Calculated properties

| Crystal | Symmetry | Case | Method | Cell volume per atom [Å³ per atom] |
|---|---|---|---|---|
| ZnAs2Te | R3m | - | SCAN+rVV10 | 25 |
| Cu3Ir4Ge2 | P-3m1 | - | hybrid DFT (HSE06) | 13 |
| K3NaCl4 | Cmmm | - | DFT (PBEsol) | 28 |
| Si2GeSn | R3m | +2.4% biaxial strain in the (0001) plane | GFN1-xTB (tight binding) | 25 |